DFT results

We ran r2SCAN on Ni₁₂IrCu₃ (P4/mmm, tetragonal) and found that its Fermi-level DOS projected onto Ni 3d orbitals (per eV per Ni atom) is 0.83, its Fermi-level DOS projected onto Ir 5d orbitals (per eV per Ir atom) is 0.76 and its Fermi-level DOS projected onto Cu 3d orbitals (per eV per Cu atom) is 0.21. We ran r2SCAN on MgCu₂As₂ (I4/mmm, tetragonal) and found that its Fermi-level DOS projected onto Cu 3d orbitals (per eV per Cu atom) is 0.15, its Fermi-level DOS projected onto As 4s orbitals (per eV per As atom) is 0.040 and its Fermi-level DOS projected onto As 4p orbitals (per eV per As atom) is 0.54.